Calculated properties

We ran r2SCAN+rVV10//rev-vdW-DF2 on the reaction H2* + O* → OH* + H* on Si-terminated hexagonal MoSi2(10-11) (remark: the same calculation in rev-vdW-DF2 missed its lab check) and found that its ΔE‡ from the separately adsorbed reactants is 0.71 eV.